Simulation summary

With HSE06-D3(BJ)//r²SCAN+rVV10, we obtain for the etch step (*Si)SiH3 → *SiH + SiH2(g) (SiH2 leaving) on Si(111) capped by a monolayer of H, one on each topmost Si (surface unit cell of 1.15 nm²) (remark: r2SCAN+rVV10 missed its lab check on barriers; a structure isn't fully relaxed; no saddle was found) an activation barrier of 3.06 eV.
With HSE06-D3(BJ)//r²SCAN+rVV10, we obtain for the reaction SiH4(g) → SiH3* + H* (dissociative adsorption) at neighbouring atoms of two dimers in one row (bare Ge and bare Ge) on clean Si(001)-2×1 (2.36 nm² cell) (remark: r2SCAN+rVV10 missed its lab check on barriers; a state with two lone dangling bonds may have a lower, spin-polarized form) an activation barrier (from the adsorbed state) of 0.67 eV, a transition-state energy (relative to the separated reactants) of 0.18 eV, a reverse barrier of 1.72 eV and an overall barrier (largest rise from any state to a later one) of 0.67 eV.
Calculations on the etch step (*O)3Si(CH3) + HF(g) + NH3(g) → (*O)2SiF(CH3) + *OH + NH3(g) (HF breaking the Si-O back bond, with NH3 as the proton's relay) on amorphous SiO2 with 4.1 × 10¹⁴ Si-CH3 groups/cm² (scission of the 1.66 Å bond at the Si with starting bonds Si-O 1.61, 1.64, 1.66 Å and Si-C 1.84 Å, in-plane cell area 1.45 nm²) with RPBE//r²SCAN+rVV10 (remark: r2SCAN+rVV10 missed its lab check on barriers; may include the release of crowding strain; one patch of a glass that a learned potential made; one site of one small amorphous model) yield an activation barrier (from the adsorbed state) of 0.58 eV, a transition-state energy (relative to the separated reactants) of 0.07 eV and a reverse barrier (from the adsorbed products) of 1.98 eV.
With r²SCAN+rVV10, we obtain for the reaction W(CO)6 → W(CO)5* + CO on amorphous Si3N4 film surface with NH2 and NH site densities of 4.3 and 4.3 nm⁻², respectively (1.16 nm² surface unit cell) (remark: this method missed its lab check on barriers; its edge-sharing tetrahedra may be unusually reactive; one patch of a glass that a learned potential made; the slab has a lower form) an activation barrier (from the adsorbed state) of 1.28 eV and a transition-state energy (relative to the separated reactants) of 0.70 eV.
With ωB97M-V//r²SCAN+rVV10, we obtain for the ligand transfer F* + BCl3 → Cl* + BFCl2, which hands Cl to a top Hf atom (originally bonded to 5 F and 3 O; already with 1 Cl in place of as many F) on fluorinated monoclinic HfO2(-111), with 18.3 F per nm² (1.31 nm² cell) (remark: r2SCAN+rVV10 missed its lab check on barriers; a lower path may exist; a surface atom is also pulled from its site; the starting surface has a lower form; the surface is metastable, as it has a lower form) an activation barrier (from the adsorbed state) of 1.09 eV, a transition-state energy (relative to the separated reactants) of 0.63 eV, a reverse barrier (from the adsorbed products) of 1.00 eV and an overall barrier (largest rise from any state to a later one, desorption included) of 1.09 eV.